Simulation summary

At the r2SCAN+rVV10 level, the band of the O-H stretch of hydrogen-bonded OH bonded to Si (one mode per cell) at the reacting site after the step O-H* + MoCl5 → O-MoCl4* + HCl on low-cristobalite SiO<sub>2</sub>(101) (single-silanol coverage: 4.9 nm⁻²) (supercell cross-section 1.6 nm²) (remark: the product may have lower forms) shows a mean internuclear distance r of the bonds taking part in the stretch of 0.969 Å, a Cartesian harmonic force constant k coupling the two atoms along their bond of 45.3 eV/Å² and a H···Cl hydrogen bond distance of 2.27 Å.